First-principles data

Calculations on Zr3Nb3Ir2 intermetallic (space group No. 25) with SevenNet-0 (machine-learned potential) yield a softest optical mode frequency at q = 0 (negative if unstable) of 69.00 1/cm.
Calculations on arsenopyrite-type FeAsTe (uniaxial [010] strain of -2%) with HISS yield a softest optical mode frequency at q = 0 (negative if unstable) of 111.7 1/cm.
With HSE06, we obtain for zinc indium fluoride (ZnInF6) (space group No. 148) (+5.4% shear, axes [0001] and [1-100]) a softest optical mode frequency at q = 0 (negative if unstable) of 30.71 1/cm.
With r2SCAN, we obtain for silver cadmium zirconium sulfide (Ag2CdZrS4) (space group No. 121) a softest optical mode frequency at q = 0 (negative if unstable) of 36.85 1/cm.
With r2SCAN, we obtain for LiNbO3-type ZnTiO3 (space group No. 161) (uniaxial [1-100] strain of -1.6%) a softest optical mode frequency at q = 0 (negative if unstable) of 128.8 1/cm, a mean clamped-ion dielectric constant of 5.508 and a zero-frequency electronic refractive index (directional average) of 2.347.
With PET-OMAD-S (machine-learned potential), we obtain for Ir4Sb4Se3S (space group R3) (on the lattice of Ir4Bi4Se3S) a softest optical mode frequency at q = 0 (negative if unstable) of 93.20 1/cm.
Calculations on LiTiRhPb intermetallic (space group No. 216) (at p = 2.5 GPa) with r2SCAN yield a softest optical mode frequency at q = 0 (negative if unstable) of 167.6 1/cm, a mean clamped-ion dielectric constant of 20.84, a zero-frequency electronic refractive index (directional average) of 4.565 and a birefringence (ne − no) of 0.000.
With MACE-MPA-0+D3(BJ) (machine-learned potential), we obtain for Li2H6PtO6 (space group No. 147) a softest optical mode frequency at q = 0 (negative if unstable) of 169.1 1/cm.
Calculations on ZrSn2O6 (space group P-31m) with r2SCAN yield a softest optical mode frequency at q = 0 (negative if unstable) of 106.2 1/cm, an average lattice thermal conductivity at 300 K of 17.60 W m⁻¹ K⁻¹, a κL (⊥ c, 300 K) of 18.19 W m⁻¹ K⁻¹, a phonon thermal conductivity along the c-axis at 300 K of 16.42 W m⁻¹ K⁻¹ and an isotopically pure lattice thermal conductivity κ_pure at 300 K, averaged over x, y and z of 18.10 W m⁻¹ K⁻¹.
Calculations on barium iridium arsenide (BaIr2As2) (space group No. 139) with HISS yield a softest optical mode frequency at q = 0 (negative if unstable) of 78.56 1/cm.
With PBEsol, we obtain for Mg2Zn2SeTe3 (space group Cm) a softest optical mode frequency at q = 0 (negative if unstable) of 37.94 1/cm.
With r²SCAN+rVV10, we obtain for Mo4S3SeTe4 (space group P3m1) a softest optical mode frequency at q = 0 (negative if unstable) of 15.74 1/cm.